Al8P2As4BiSb (I-42m, #121) by PET-OMat-S (machine-learned potential) → elastic stiffness constant C44 45.82 GPa, Poisson's ratio (Voigt–Reuss–Hill average) 0.263, longitudinal sound velocity vl (polycrystalline) 5.399 km/s, shear sound speed (polycrystalline) 3.062 km/s, Debye temperature from elastic constants 348.3 K
ZrAuGa (P-6m2, #187) by PET-MAD-S 1.6 (machine-learned potential) → elastic stiffness constant C44 78.80 GPa, Poisson's ratio (Voigt–Reuss–Hill average) 0.296, longitudinal sound velocity vl (polycrystalline) 4.545 km/s, shear sound speed (polycrystalline) 2.447 km/s, Debye temperature from elastic constants 307.0 K
BeCd6Te7 (R3, #146) by PET-OMAD-S+D3(BJ) (machine-learned potential) → elastic stiffness constant C44 12.78 GPa, Poisson's ratio (Voigt–Reuss–Hill average) 0.358, longitudinal sound velocity vl (polycrystalline) 3.324 km/s, shear sound speed (polycrystalline) 1.564 km/s, Debye temperature from elastic constants 167.0 K
BaRh3Cd2 (P6/mmm, #191) by PET-OMAD-S (machine-learned potential) → elastic stiffness constant C44 51.58 GPa, Poisson's ratio (Voigt–Reuss–Hill average) 0.301, longitudinal sound velocity vl (polycrystalline) 4.316 km/s, shear sound speed (polycrystalline) 2.302 km/s, Debye temperature from elastic constants 282.7 K
Ga2Al4AsBi5 (P3m1) by GAM → elastic stiffness constant C44 18.48 GPa, Poisson's ratio (Voigt–Reuss–Hill average) 0.256, longitudinal sound velocity vl (polycrystalline) 3.280 km/s, shear sound speed (polycrystalline) 1.879 km/s, Debye temperature from elastic constants 192.5 K
SrAuS2 (R-3m, #166) by HSE (remark: doubtful: the cell's symmetry or starting geometry may have kept it from a lower structure) → elastic stiffness constant C44 -2.05 GPa
PbZnSSe (R-3m) by PET-MAD-S 1.6 (machine-learned potential) → elastic stiffness constant C44 31.76 GPa, Poisson's ratio (Voigt–Reuss–Hill average) 0.347, longitudinal sound velocity vl (polycrystalline) 3.663 km/s, shear sound speed (polycrystalline) 1.772 km/s, Debye temperature from elastic constants 210.7 K
CoIn3Ni4 (P4/mmm, #123) by PET-OMat-S (machine-learned potential) → elastic stiffness constant C44 64.85 GPa, Poisson's ratio (Voigt–Reuss–Hill average) 0.371
In (I4/mmm) by GGA-PBEsol → elastic stiffness constant C44 8.77 GPa; vs observed: C44 6.55 GPa (single crystal, 293 K)
Mn7Sn (I4/mmm, #139) by MACE-MPA-0 (machine-learned potential) (remark: not the ground state) → elastic stiffness constant C44 85.53 GPa, Poisson's ratio (Voigt–Reuss–Hill average) 0.262, longitudinal sound velocity vl (polycrystalline) 4.929 km/s, shear sound speed (polycrystalline) 2.798 km/s, Debye temperature from elastic constants 399.7 K
Mn5Fe2Ni7 (P4/mmm, #123) by SevenNet-l3i5 (machine-learned potential) (remark: doubtful: the cell is unstable against strain in DFT) → elastic stiffness constant C44 111.8 GPa, Poisson's ratio (Voigt–Reuss–Hill average) 0.367
MnPdP (P4/nmm, #129) by MACE-MPA-0 (machine-learned potential) → elastic stiffness constant C44 19.84 GPa, Poisson's ratio (Voigt–Reuss–Hill average) 0.335, longitudinal sound velocity vl (polycrystalline) 4.544 km/s, shear sound speed (polycrystalline) 2.266 km/s, Debye temperature from elastic constants 313.1 K
CuAgSb2N4 (I-4, #82) by GGA-PBEsol → elastic stiffness constant C44 43.22 GPa, Poisson's ratio (Voigt–Reuss–Hill average) 0.390, longitudinal sound velocity vl (polycrystalline) 5.029 km/s, shear sound speed (polycrystalline) 2.133 km/s, Debye temperature from elastic constants 296.8 K
HfMgTi2As2 (I4mm, #107) by SevenNet-0 (machine-learned potential) → elastic stiffness constant C44 11.90 GPa, Poisson's ratio (Voigt–Reuss–Hill average) 0.411, longitudinal sound velocity vl (polycrystalline) 4.630 km/s, shear sound speed (polycrystalline) 1.802 km/s, Debye temperature from elastic constants 235.8 K
Zr4RuAlC2 (P-6m2, #187) by PET-MAD-S 1.6 (machine-learned potential) → elastic stiffness constant C44 69.08 GPa, Poisson's ratio (Voigt–Reuss–Hill average) 0.243, longitudinal sound velocity vl (polycrystalline) 6.260 km/s, shear sound speed (polycrystalline) 3.646 km/s, Debye temperature from elastic constants 472.6 K
Sc8Ge4TeSe3 (R-3m, #166) by GGA-PBEsol → elastic stiffness constant C44 64.39 GPa, Poisson's ratio (Voigt–Reuss–Hill average) 0.267, longitudinal sound velocity vl (polycrystalline) 5.209 km/s, shear sound speed (polycrystalline) 2.936 km/s, Debye temperature from elastic constants 354.2 K